Simulation summary

compound  symmetry  system  method  remark  surface energy [J/m2]
Rh2In2Sn  P4/mbm  (101) surface, 11.4 Å film  hybrid DFT (HSE06)  doubtful: it includes the strain energy of another functional's geometry  1.20
Zr3Zn2O(001) surface  P4132  5.4 Å film  hybrid DFT (HSE06)  doubtful: it includes the strain energy of another functional's geometry  1.78